DFT results

Ag_5 on clean RuAl(110), no chemical reaction with the support / RPBE (remark: the same calculation in r2SCAN+rVV10 missed its lab check) / energy of the heaped or upright form less the flat-lying form: 0.37 eV
AlN, V_Al–Ga_Al center, charge -3, atom: N with 3 Al at 1.78 to 1.80 Å, 2.1 Å from the defect / r2SCAN ΔSCF (remark: such values missed their lab check) / core-level N 1s binding-energy shift (relative to the perfect crystal): -3.02 eV / initial-state part of the N 1s shift (relative to the perfect crystal): -2.94 eV / final-state (screening) part of the N 1s shift (relative to the perfect crystal): -0.08 eV
ferroelectric orthorhombic HfO2, Ti_Hf defect, charge +1, spin 1/2, about C1 symmetry, nucleus: O with 3 Hf at 2.05 to 2.16 Å, 2.73 Å from the atom with the most spin / PBEsol on HSE06 geometries (remark: a lower, rearranged state exists; the electron may be partly the host's own) / isotropic ¹⁷O hyperfine coupling a: -4.34 MHz / axial ¹⁷O hyperfine coupling b (A∥ = a + 2b): -9.88 MHz / quadrupole coupling eQVzz/h of ¹⁷O: 0.77 MHz / net spin on the atom (in its Voronoi cell): 0.062 electrons
reaction Mo(N(CH3)2)* + H* → Mo* + HN(CH3)2* on Mo/Si-terminated tetragonal MoSi2(110) / r2SCAN+rVV10//rev-vdW-DF2 (remark: the same calculation in rev-vdW-DF2 missed its lab check; the saddle is only one stage's, and another may be higher; DFT didn't follow the whole path) / activation barrier from the separately adsorbed reactants: 0.82 eV